{"compound": "Ga3N3Sc4Ta2", "space_group": "C2/c", "method": "r2SCAN", "intraband plasma frequency [eV]": 2.96, "root mean square (RMS) electron velocity on the Fermi surface [×10⁵ m/s]": 4.60, "ρ_0λ product [×10⁻¹⁶ Ω m²]": 27.6, "smallest principal plasma frequency [eV]": 1.27, "maximum Drude plasma frequency [eV]": 3.52, "ρ_0λ along the best axis [×10⁻¹⁶ Ω m²]": 19.7}
{"compound": "PtAuBi", "space_group": "F-43m", "method": "r2SCAN", "intraband plasma frequency [eV]": 6.24, "root mean square (RMS) electron velocity on the Fermi surface [×10⁵ m/s]": 9.45, "ρ_0λ product [×10⁻¹⁶ Ω m²]": 11.9}
{"compound": "PSb2Sc3", "space_group": "Fddd", "method": "r2SCAN", "intraband plasma frequency [eV]": 2.67, "root mean square (RMS) electron velocity on the Fermi surface [×10⁵ m/s]": 6.23, "ρ_0λ product [×10⁻¹⁶ Ω m²]": 44.3, "smallest principal plasma frequency [eV]": 2.60, "maximum Drude plasma frequency [eV]": 2.77, "ρ_0λ along the best axis [×10⁻¹⁶ Ω m²]": 41.3}
{"compound": "Fe11SiY", "space_group": "C2/m", "method": "r2SCAN", "intraband plasma frequency [eV]": 3.47, "root mean square (RMS) electron velocity on the Fermi surface [×10⁵ m/s]": 3.06, "ρ_0λ product [×10⁻¹⁶ Ω m²]": 16.1, "smallest principal plasma frequency [eV]": 3.31, "maximum Drude plasma frequency [eV]": 3.73, "ρ_0λ along the best axis [×10⁻¹⁶ Ω m²]": 14.4}